PBEsol run on orthorhombic strontium magnesium tin selenide SrMgSn2Se4 (Cmmm), +3% biaxial strain in (100), no Poisson relaxation finished: strain energy = 17.31 meV atom⁻¹, average in-plane stress (tensile positive) = 3.398 GPa